{"compound": "TaRuSi", "space_group": "P21/m", "method": "HSE06", "remark": "doubtful: it includes the strain energy of another functional's geometry", "ΔEf [eV/atom]": -0.79}
{"compound": "211 MAX phase Ta2AlC", "method": "r2SCAN+SOC", "remark": "doubtful: it includes the strain energy of another functional's geometry", "ΔEf [eV/atom]": -0.62}
{"compound": "monoclinic HfRe2S3Se2Te", "space_group": "Cm", "method": "r2SCAN+rVV10", "ΔEf [eV/atom]": -0.75}
{"compound": "Ca4FeO5", "space_group": "I4/m", "method": "MS-B86bl", "remark": "doubtful: it includes the strain energy of another functional's geometry", "ΔEf [eV/atom]": -2.37}
{"compound": "Bi5SbS3Te6", "space_group": "Cm", "method": "r2SCAN+D3(BJ)", "ΔEf [eV/atom]": -0.28}
{"compound": "monoclinic VZnCd2Ga3", "space_group": "C2/m", "method": "HSE06", "ΔEf [eV/atom]": 0.00}
{"compound": "HfTiNb4Ga6", "space_group": "C2/m", "method": "PBEsol", "ΔEf [eV/atom]": -0.36}
{"compound": "orthorhombic Al3B2N4P", "space_group": "Imm2", "method": "r2SCAN", "ΔEf [eV/atom]": -0.96}
{"compound": "tetragonal PbClI", "space_group": "P4/nmm", "method": "WC", "remark": "doubtful: it includes the strain energy of another functional's geometry", "ΔEf [eV/atom]": -0.98}
{"compound": "cubic TiRuFeGe", "space_group": "F-43m", "method": "r2SCAN+rVV10", "ΔEf [eV/atom]": -0.52}
{"compound": "hexagonal Zr4GaPN2", "space_group": "P-6m2", "method": "PBEsol", "ΔEf [eV/atom]": -1.46}
{"compound": "orthorhombic GaAl2PAs2", "space_group": "Immm", "method": "optB88-vdW", "remark": "doubtful: it includes the strain energy of another functional's geometry", "ΔEf [eV/atom]": -0.21}
{"compound": "orthorhombic Ti2NbSn", "space_group": "Cmcm", "method": "r2SCAN", "ΔEf [eV/atom]": -0.36}
{"compound": "Nb2MoWS6Se2", "space_group": "P1", "method": "SevenNet-0 (machine-learned potential)", "remark": "doubtful: it includes the strain energy of another functional's geometry", "ΔEf [eV/atom]": -0.89}
{"compound": "PtPdS4", "space_group": "C2/m", "method": "rev-vdW-DF2", "ΔEf [eV/atom]": -0.37}
{"compound": "rhombohedral ordered ScAs0.5Sb0.5", "space_group": "R-3m", "method": "HSE06", "remark": "doubtful: it includes the strain energy of another functional's geometry", "ΔEf [eV/atom]": -1.35}